Calculated properties

## ZnSrP14 [Pnma]
DFT-r2SCAN results
average net Bader charge per Sr atom: 1.51 e
average net Bader charge per Zn atom: 0.66 e
average net Bader charge per P atom: -0.16 e

## C5H9DyN2O8 [C2221]
r2SCAN+rVV10 results
average net Bader charge per N atom: -1.34 e
average net Bader charge per H atom: 0.28 e
average net Bader charge per Dy atom: 2.34 e
average net Bader charge per C atom: 1.64 e
average net Bader charge per O atom: -1.29 e

## OsCs2P2 [Ibam]
r2SCAN+rVV10 results
average net Bader charge per Cs atom: 0.72 e
average net Bader charge per Os atom: -0.12 e
average net Bader charge per P atom: -0.66 e

## In7Ag5Sr [Imm2]
DFT-r2SCAN results
average net Bader charge per Sr atom: 1.35 e
average net Bader charge per Ag atom: -0.33 e
average net Bader charge per In atom: 0.04 e

## BiTi2Hf [P4/mmm]
DFT-r2SCAN results
average net Bader charge per Hf atom: 0.24 e
average net Bader charge per Ti atom: 0.52 e
average net Bader charge per Bi atom: -1.29 e

## NbTi3Ge2C2 [P3m1]
DFT-r2SCAN results
average net Bader charge per Ti atom: 1.54 e
average net Bader charge per Nb atom: 1.32 e
average net Bader charge per Ge atom: -0.98 e
average net Bader charge per C atom: -1.99 e

## PaSrO2N [I4/mcm]
DFT-r2SCAN results
average net Bader charge per Sr atom: 1.59 e
average net Bader charge per Pa atom: 2.75 e
average net Bader charge per O atom: -1.35 e
average net Bader charge per N atom: -1.65 e

## Mg4In5Al [P4/m]
DFT-r2SCAN results
average net Bader charge per Mg atom: 1.44 e
average net Bader charge per In atom: -0.94 e
average net Bader charge per Al atom: -1.05 e

## SrFeN3 [Cmcm]
DFT-r2SCAN results
average net Bader charge per Sr atom: 1.57 e
average net Bader charge per Fe atom: 1.26 e
average net Bader charge per N atom: -0.94 e

## Fe2NbIn [P4/mmm]
DFT-r2SCAN results
average net Bader charge per Fe atom: -0.29 e
average net Bader charge per Nb atom: 0.72 e
average net Bader charge per In atom: -0.15 e

## Mn2WHf [P4/mmm]
DFT-r2SCAN results
average net Bader charge per Hf atom: 1.21 e
average net Bader charge per W atom: 0.04 e
average net Bader charge per Mn atom: -0.63 e

## C11H19N3O3 [P1]
r2SCAN+rVV10 results
average net Bader charge per C atom: 0.54 e
average net Bader charge per H atom: 0.09 e
average net Bader charge per O atom: -1.27 e
average net Bader charge per N atom: -1.30 e

## UCuRbTe3 [Cmcm]
r2SCAN+rVV10 results
average net Bader charge per Rb atom: 0.79 e
average net Bader charge per Cu atom: 0.16 e
average net Bader charge per U atom: 1.77 e
average net Bader charge per Te atom: -0.91 e

## Y3Te2Se [C2/m]
r2SCAN+rVV10 results
average net Bader charge per Y atom: 1.62 e
average net Bader charge per Te atom: -1.52 e
average net Bader charge per Se atom: -1.84 e

## Fe5W [F-43m]
DFT-r2SCAN results
average net Bader charge per W atom: 0.31 e
average net Bader charge per Fe atom: -0.06 e

## La8SiSb5 [I-4]
r2SCAN+rVV10 results
average net Bader charge per La atom: 1.33 e
average net Bader charge per Si atom: -1.97 e
average net Bader charge per Sb atom: -1.73 e